Calculated properties

Within r²SCAN+rVV10, C:H glass (41 at.% H, density 1.718 g/cm³) (remark: a learned potential made the glass) is found to have a Young's modulus of 100 GPa, an average atomic coordination of 3.29, a mean bond length of 1.443 Å, an E_form of 0.119 eV per atom and a hydrostatic pressure of 3.3 GPa.